Calculated properties

4H-silicon carbide, defect pair of a Cl-on-C substitution and a Mg-on-Si substitution, 4H, charge state 0, S = 1/2, hexagonal C and quasi-cubic Si sites, approximately C1 symmetry / DD-PBE0 on HSE06 geometries / integrated spin density summed over all C sites 0.28 electrons / integrated spin density summed over all Cl sites 0.02 electrons / integrated spin density summed over all Mg sites 0.00 electrons / integrated spin density summed over all Si sites 0.70 electrons
m-hafnium oxide, defect pair of a C-on-O substitution and a Sr-on-Hf substitution, charge state -1, total spin 1/2, O site with CN = 3 (avg. O–Hf 2.08 Å), point group ≈ C1 / HSE06 / integrated spin density summed over all C sites 0.72 electrons / integrated spin density summed over all Hf sites 0.07 electrons / integrated spin density summed over all O sites 0.21 electrons / integrated spin density summed over all Sr sites 0.00 electrons
cubic diamond (carbon), defect pair of substitutional S and substitutional S, charge state -1, total spin 1/2, point group approx. Cs / PBEsol on HSE06 geometries / integrated spin density summed over all C sites 0.73 electrons / integrated spin density summed over all S sites 0.27 electrons